Simulation summary

Crystal & Space group & System & Theory & Remark & Result \\
\hline
amorphous phase of In-Ga-Zn-O with 2:1:2 cation stoichiometry & - & O atom (of a hydroxyl; neighbours In at 2.08 Å (which has 4 O), In at 2.15 Å (6 O); H at 0.985 Å; 0.98 Å from the defect) at interstitial H (charge +1; as a hydroxyl; nearest metals Ga at 2.4 Å, In at 2.4 Å, In at 2.7 Å, Zn at 2.8 Å and Zn at 3.0 Å) & r2SCAN meta-GGA & not checked against measurements; a learned potential made the glass; without the cell's charged background, about 0.2 eV higher per unit of positive charge; with the core hole its sign may differ & O 1s binding energy shift in the initial-state approximation, relative to the O mean in the pristine film 0.40 eV; initial-state ΔBE(O 1s) vs. the same atom without the defect 1.29 eV \\
Ta in place of one Ir atom 1.8 Å below the Ir(100) surface & - & - & BEEF-vdW on rescaled rev-vdW-DF2 geometries & the same calculation in rev-vdW-DF2 missed its lab check on pure metals; the real surface reconstructs, unlike this one & E_f(Ta_Ir) with respect to solid Ta and Ir -2.43 eV; solute segregation energy (zero at the corresponding site 3.8 Å deep, negative where this site is more stable) -0.53 eV \\
[Sb(C6H6O7)(OH)] species in an aqueous medium & - & distorted seesaw, singlet, ligand bound by 1 alcohol O and 2 carboxyl O, protonated at carboxyl O ×2; ligand, in any protonation state: citrate & B3LYP-D4/C-PCM with no outer waters & - & harmonic wavenumber of the highest-frequency mode 3691 cm^-1 \\
W(110) with a terrace Br density of 3.5 per nm² & - & etch step *WBr3 + *Br → WBr4(g) (the W is an adatom, and takes Br from the terrace), 1.13 nm² surface cell & RPBE//r2SCAN+rVV10 & not checked against measurements; the initial surface has a lower form; the open-shell product is less sure; the products lie above the transition state; the saddle covers only part of the step; the saddle may be that of another motion & overall barrier height with desorption, max(E_j − E_i) for state j after state i 3.96 eV \\
baddeleyite-type hafnia & - & F_O–v_O pair, charge 0, spin 1/2, on the O site with 4 Hf at a mean 2.20 Å and the O site with 3 Hf at a mean 2.08 Å, about C1 symmetry, nucleus: Hf with 7 O at 2.04 to 2.26 Å, 5.75 Å from the atom with the most spin & r2SCAN on HSE06 geometries & hardly checked against measurements for such a metal; the orbital term is left out, and may be large; the isotropic part lacks core polarization & isotropic component of the ¹⁷⁷Hf hyperfine tensor 17.4 MHz; axial hyperfine constant b of hafnium-177 with A∥ = a + 2b -0.44 MHz \\
fcc Cu(110) slab with a clean, flat surface & - & primitive in-plane cell & r2SCAN + Boltzmann transport & this method missed its lab check & drift-momentum loss fraction 1 − p on electron scattering (specular = 0) 0.109; thickness-normalized surface resistivity contribution, Δρ·t per surface, thick film, current-direction average 1.43 μΩ cm nm; dρ/d(1/t) per surface in the thick-film limit, J ∥ [1-10] 0.41 μΩ cm nm; dρ/d(1/t) per surface in the thick-film limit, J ∥ [001] 2.44 μΩ cm nm; diffuse fraction (1 − p) for the unrelaxed atomic positions, 0 for mirror-like reflection 0.113; fully diffuse value of one surface's contribution to (ρ − ρ_0)d in a thick film 13.15 μΩ cm nm \\
Si-O bond breaking by F⁻(aq) in SiO2 modeled as a Si(OH)F2-OSiH3 cluster & - & microsolvated by 2 extra waters, 1 mol/L etchant, associative route & DLPNO-CCSD(T)/CBS//B3LYP-D4 plus ωB97M-V/SMD solvation & this method missed its lab check & largest free energy barrier at 25 °C measured from the reactants or any preceding minimum 86.9 kJ mol⁻¹; base-10 logarithm of the per-bond Eyring rate in s⁻¹ at 25 °C and an etchant concentration of 1 mol L⁻¹ -2.4 \\
oxygen interstitial defect in a-In-Zn-O, In/Zn = 1/5 & - & at a site where it rests at charge 0 as a peroxide ion, with O bonded to In at 2.19 Å, Zn at 2.32 Å, and O bonded to Zn at 1.99 Å, Zn at 2.02 Å, In at 2.34 Å & HISS & a learned potential made the glass; not checked against measurements, and a related check on crystals missed; one site in one model; includes a lasting rearrangement of the glass & trap depth E_c − E_t (−2/0) 1.56 eV; trap level E_t − E_v (−2/0) 1.36 eV \\
clean Si(001)-2×1 & - & band of the bend of CH bonded to three Si (2 modes per cell) at the reacting site after the step PH3(g) → PH2* + H* (at the two atoms of one dimer (bare Si and bare C)), 2.4 nm² cell & r2SCAN+rVV10 & the product may have lower forms & mean harmonic wavenumber weighted by IR intensity 961 cm^-1; harmonic frequency ω of the deuterated analog (D for H) 735 cm^-1 \\
3-atom Rh cluster on β-Si3N4(0001) with 6.0 Si-H and 6.0 NH per nm² & - & lowest-energy configuration found, surface reaction allowed & rev-vdW-DF2 & the same calculation in r2SCAN+rVV10 missed its lab check; it reacts with the surface, and a lower structure may well be missing & per-atom dissociation energy of the supported cluster into isolated adatoms 1.05 eV; excess energy per atom relative to the bulk metal 1.78 eV; E_b/n relative to isolated gas-phase atoms (positive = bound) 4.33 eV \\
amorphous InGaZnO4 with a low mass density of 5.24 g cm⁻³ & - & Ga atom (neighbours O at 1.83, 1.86, 1.87 and 1.93 Å; nearest metal Zn at 2.96 Å; 3.72 Å from the defect) at an O vacancy (charge +2; the missing O was bonded to 1 In and 2 Ga; nearest metals Ga at 1.9 Å, Ga at 2.0 Å, In at 2.6 Å, In at 3.0 Å and Zn at 3.5 Å) & r2SCAN meta-GGA & not checked against measurements; a learned potential made the glass; without the cell's charged background, about 0.2 eV higher per unit of positive charge; with the core hole its sign may differ & Ga 1s binding energy shift in the initial-state approximation, relative to the Ga mean in the pristine film 0.66 eV; initial-state ΔBE(Ga 1s) vs. the same atom without the defect 0.78 eV \\
the reaction Al(N(CH3)2)2Br* → Al(N(CH3)2)Br* + N(CH3)2* on Al-terminated γ-TiAl(110) & - & - & harmonic transition-state theory on RPBE//rev-vdW-DF2 & - & log₁₀ of the forward rate constant k_f (s⁻¹) at 200 °C 5.2; log₁₀ of the forward rate constant k_f (s⁻¹) at 300 °C 6.7; log₁₀ of the forward rate constant k_f (s⁻¹) at 400 °C 7.7; log₁₀(k_−1/s⁻¹), reverse step, per site with θ = 1 for each reacting adsorbate, T = 300 °C 5.5; base-10 logarithm of the reactive sticking coefficient at 300 °C -1.6 \\
elementary step CH2CHCHC* + * → CHCHCHC* + H* on C54-TiSi2(111) with Si termination & - & - & harmonic transition-state theory on rev-vdW-DF2 & this method missed its lab check on barriers; the surface itself rearranges & log₁₀ of the forward rate constant k_f (s⁻¹) at 200 °C 6.1; log₁₀ of the forward rate constant k_f (s⁻¹) at 300 °C 7.4; log₁₀ of the forward rate constant k_f (s⁻¹) at 400 °C 8.3; log₁₀(k_−1/s⁻¹), reverse step, per site with θ = 1 for each reacting adsorbate, T = 300 °C 7.8 \\
Mg- and W-codoped o-Hf0.5Zr0.5O2 (Pca2₁), Mg at 3.12% and W at 3.12% of the cation sublattice & - & fully relaxed, one Hf15Zr15MgWO64 special quasirandom structure (SQS), single-domain, x_1 along the long axis and x_3 along P, with P referenced to fluorite & DFT-LDA & not checked against measurements & e33 piezoelectric coefficient -1.63 C m⁻²; e31 piezoelectric coefficient -1.47 C m⁻²; e32 piezoelectric coefficient -1.53 C m⁻²; e15 piezoelectric coefficient -0.21 C m⁻²; e24 piezoelectric coefficient 0.73 C m⁻² \\
Br atom loss from gaseous RuClBr to form RuCl & - & - & B2GP-PLYP-D3(BJ)//ωB97X-D3(BJ) & not checked against measurements; includes a large, rough spin-orbit shift & bond cleavage energy at 0 K 3.39 eV \\
hexagonal La2O3 & P-3m1 & Mn on La's site, in its lowest form at each charge & DD-r2SCAN & the supercell may bias an open shell's anisotropy; not checked against measurements & minimum principal component of the elastic dipole tensor, charge state +2, Fermi level at the valence band maximum (positive for expansion) -5.6 eV; P_2 (principal elastic dipole components ordered P_1 ≤ P_2 ≤ P_3, positive = expansive), q = +2, E_F = E_VBM -5.5 eV; largest eigenvalue of the defect force-dipole tensor at charge +2, with the Fermi level at the valence band edge (positive when the defect expands the lattice) 7.4 eV \\